Calculated properties

TM predicts that ordered HgS0.5Se0.5 (I41/amd) has a density of states N(E) averaged over approximately E_F ± 0.2 eV of 0.476 states/eV per atom.

DD-RSH-CAM predicts that BiBr6CsZn (P-31c) has a calculated smallest direct gap of 5.624 eV.

DFT (r2SCAN) gives PuRh3 (Pm-3m) (+2.4% biaxial strain in the (111) plane) a minimum optical phonon frequency ω_min at the Γ point (imaginary modes negative) of 107.2 1/cm.

DFT-PBEsol predicts that Ba4O12RuSn2Ti (R-3m) has a calculated bandgap energy of 0.33 eV.